We ran LAK on r2SCAN geometries on an O atom (bonded to 1 In, 1 Ga and 1 Zn; 3.60 Å from the defect) at an O vacancy holding two H (charge 0; as two H on metals; the missing O was bonded to 2 In and 1 Ga; nearest metals Ga at 1.7 Å, In at 2.0 Å, In at 2.4 Å, Ga at 3.3 Å and Zn at 3.8 Å) in amorphous InGaZnO4 of low density (4.75 g/cm³) (remark: such values missed their lab check; a learned potential made the glass) and found that its C_Q (e²qQ/h) of ¹⁷O is 3.66 MHz.